Computed values

According to HSE06 on r2SCAN geometries, an O atom (bonded to 2 In and 1 Zn; 3.49 Å from the defect) at an O vacancy (charge +2; the missing O was bonded to 1 In, 1 Ga and 2 Zn; nearest metals In at 2.4 Å, Zn at 2.4 Å, Ga at 2.6 Å, Zn at 3.0 Å and Zn at 3.2 Å) in InGaZnO<sub>4</sub> (amorphous, quench rate = 270 K/ps) (remark: such values missed their lab check; a learned potential made the glass) has a quadrupole coupling C_Q of ¹⁷O of 6.15 MHz.